{"compound": "La2Pd2Cu15", "space_group": "R-3m", "method": "DFT (r2SCAN)", "ρλ figure of merit along the worst transport axis [×10⁻¹⁶ Ω m²]": 23.9}
{"compound": "monoclinic Ca3NpPu2N6", "space_group": "C2/m", "method": "DFT (r2SCAN)", "average Bader volume of Ca [Å3]": 12.4, "average Bader volume of Np [Å3]": 16.4, "average Bader volume of Pu [Å3]": 17.3, "average Bader volume of N [Å3]": 15.5}